At the DFT (r2SCAN) level, PtPdZr (Cmcm, No. 63) shows a Zr-4d N(E$_{F}$) per eV per Zr atom of 0.78, a Pd-4d N(E$_{F}$) per eV per Pd atom of 0.26 and a Pt-5d N(E$_{F}$) per eV per Pt atom of 0.15.

According to hybrid DFT (HSE06), PdScP (P-62m, No. 189) has a calculated bandgap of 0.00 eV.